DFT results

dissociation of adsorbed CH3CH2I into adsorbed CH3CHI and H on CO-precovered Mo(110) (10.7 CO per nm²), slab cell with a surface area of 1.12 nm² | harmonic transition-state theory on RPBE//rev-vdW-DF2 (remark: the layer rearranges into a higher form than its reference, and a lower one may exist; an adsorbed state may be short-lived) | log10 of the reverse reaction rate per site in s⁻¹ at unit coverages and 300 °C: 8.6